DFT results

formula; case; functional; remark; initial-state O 1s binding-energy shift (relative to its element's mean in the defect-free film) [eV]; initial-state O 1s binding-energy shift (relative to the same atom without the defect) [eV]
amorphous InGaZnO4 quenched at 270 K/ps; "O atom (bonded to 1 In, 1 Ga and 1 Zn; 3.34 Å from the defect) at interstitial H (charge +1; as a hydroxyl; nearest metals In at 2.4 Å, In at 2.6 Å, Zn at 2.8 Å, Zn at 2.8 Å and Ga at 2.8 Å)"; r2SCAN; "not checked against measurements; a learned potential made the glass; without the cell's charged background, about 0.2 eV higher per unit of positive charge; with the core hole its sign may differ"; -0.21; 0.27
a-InGaZnO (In:Ga:Zn = 4:2:3); "O atom (bonded to 2 In, 1 Ga and 1 Zn; 2.66 Å from the defect) at an O vacancy holding one H (charge -1; as H on metal; the missing O was bonded to 1 In, 1 Ga and 2 Zn; nearest metals In at 1.4 Å, In at 2.1 Å, In at 2.1 Å, Zn at 3.0 Å and Ga at 3.4 Å)"; r2SCAN; "not checked against measurements; a learned potential made the glass; metals trap two of the electrons, and in HSE06 such forms are almost never as stable as charge +1; without the cell's charged background, about 0.2 eV higher per unit of positive charge; with the core hole its sign may differ"; 0.68; -0.26